adsorbate-free TiN(100) paired with non-crystalline SiO₂ bearing 4.1 OH per square nanometre, initial uptake of tricarbonyl(trimethylenemethane)ruthenium after the inhibitor N,N-dimethylaniline (100 Pa; a full layer wherever it stays), precursor supplied at 10 Pa / transition-state theory on r2SCAN+rVV10 (no better than guessing on published processes) (remark: this method missed its lab check on sticking probabilities; first steps on ideal surfaces, not a film's selectivity; one patch of a glass that a learned potential made; the limits are for a further step that takes 1 s or no time; the reference surface relaxed to a lower form; the slab has a lower form; this approach missed its lab check on selectivity) / lower end of the estimated range of log10 of the TiN(100) versus SiO₂ uptake-rate ratio at 250 °C 3.7 / lower end of the estimated range of log10 of the TiN(100) versus SiO₂ uptake-rate ratio at 350 °C -16.8 / upper-bound log10 uptake-rate ratio TiN(100)/SiO₂ at 250 °C 8.7 / upper-bound log10 uptake-rate ratio TiN(100)/SiO₂ at 350 °C -7.4
non-crystalline In–Ga–Zn oxide with [In]:[Ga]:[Zn] = 1:1:2, In atom (neighbours O at 2.06, 2.08, 2.19 and 2.43 Å; nearest metal Zn at 3.11 Å; 2.04 Å from the defect) with the most spin in its sphere at an O vacancy (charge +1; the missing O was bonded to 1 In and 2 Zn; nearest metals Zn at 1.9 Å, In at 2.0 Å, Zn at 2.4 Å, Zn at 2.8 Å and In at 3.4 Å) / LAK on r2SCAN geometries (remark: not checked against measurements; a learned potential made the glass; the isotropic part lacks core polarization; this form is never the stable one in HSE06) / isotropic ¹¹⁵In HFCC 2678 MHz / principal hyperfine parameter A_ii of ¹¹⁵In (smallest in magnitude) 2599 MHz / principal value of A(¹¹⁵In) with the second-largest magnitude 2605 MHz / largest-magnitude principal value of the ¹¹⁵In hyperfine tensor 2831 MHz
Si(100)-(2×1), with one H on each dimer atom, reaction Ru(tmm)(CO)3 → Ru(tmm)(CO)2* + CO (Ru(tmm)(CO)3 = tricarbonyl(trimethylenemethane)ruthenium), 1.18 nm² cell / rev-vdW-DF2//r2SCAN+rVV10 (remark: r2SCAN+rVV10 missed its lab check on barriers) / E_a from the adsorbed state 1.65 eV / transition-state energy relative to the separated reactants 1.30 eV
single Rh adatom on clean GaN(101̄0) / transition-state theory on rev-vdW-DF2 with r2SCAN+rVV10's prefactor (remark: the same calculation in r2SCAN+rVV10 missed its lab check on barriers) / rate constant k_hop(25 °C) per path, second easiest direction 1.9e-07 s⁻¹ / rate constant k_hop(100 °C) per path, second easiest direction 0.0013 s⁻¹ / rate constant k_hop(250 °C) per path, second easiest direction 31 s⁻¹ / rate constant k_hop(400 °C) per path, second easiest direction 8100 s⁻¹
the gas-phase reaction NbH(NMe2)4 → Nb(NMe2)3 + HNMe2 / r2SCAN-D4//PBE0-D3(BJ) (remark: not checked against measurements; the saddle lies below the separated products; the products need a change of spin) / H_TS − H_reactants at 298 K, single step 150.4 kJ/mol
gaseous Sb(SiMe3), name: (trimethylsilyl)antimony / binary-encounter-Bethe (BEB) theory on Hartree-Fock orbitals with an ωB97M-V threshold (remark: not checked against measurements) / total EI cross section (8 eV) 0.0706 Å² / total EI cross section (10 eV) 1.37 Å² / total EI cross section (12 eV) 2.67 Å² / total EI cross section (15 eV) 4.77 Å² / total EI cross section (20 eV) 8.88 Å² / total EI cross section (30 eV) 14.1 Å²
aqueous conversion of [Ag(NH2OH)(H2O)3]⁺ (roughly seesaw, singlet, ligand bound by 1 amine N, protonated at O on N) to [Ag(NH2OH)(H2O)]⁺ (linear, singlet, ligand bound by 1 amine N, protonated at O on N), balanced by liquid water; ligand, in any protonation state: hydroxylamine / r2SCAN-D4/SMD//B3LYP-D4 with no outer waters (remark: not checked against measurements) / ΔG°(25 °C) 0.0 kJ/mol
SiCl(CO) + Cl⁺ dissociation channel of isolated SiCl₂(CO)⁺ / ωB97M-V//ωB97X-D3(BJ) (remark: not checked against measurements) / D(0 K) 8.09 eV
Mo2C (Pbcn), Ni migration by the vacancy mechanism, on Mo's site, paired with a vacancy of Mo, axes a < c < b / RPBE on r2SCAN geometries (remark: not checked against measurements) / solute–vacancy binding enthalpy at 0 K (positive when the pair is bound) 0.37 eV
alpha-titanium, Mo substitutional / DFT (r2SCAN) (remark: the same calculation in PBEsol missed its lab check) / P_min, lowest principal value of the elastic dipole tensor P_ij (P > 0 for expansion) -5.2 eV / middle principal value of the elastic dipole tensor P_ij (positive = expands the crystal) -2.1 eV / largest principal value of the elastic dipole tensor (positive for lattice expansion) 2.4 eV
molybdenum trichloride oxide (P2₁/c) / rev-vdW-DF2 (remark: not checked against measurements; has imaginary modes; open d shells are described poorly without a U) / harmonic free energy of formation at 200 °C from solid Mo and O₂ gas at 1 bar and Cl₂ gas at 1 bar -0.985 eV per atom / harmonic free energy of formation at 300 °C from solid Mo and O₂ gas at 1 bar and Cl₂ gas at 1 bar -0.925 eV per atom / harmonic free energy of formation at 400 °C from solid Mo and O₂ gas at 1 bar and Cl₂ gas at 1 bar -0.865 eV per atom
non-crystalline In–Ga–Zn oxide with [In]:[Ga]:[Zn] = 2:1:1, O atom (bonded to 4 In at 2.17 to 2.32 Å), defect-free, melt-quenched sample 3 / LAK on r2SCAN geometries (remark: such values missed their lab check; a learned potential made the glass) / C_Q (e²qQ/h) of ¹⁷O -2.75 MHz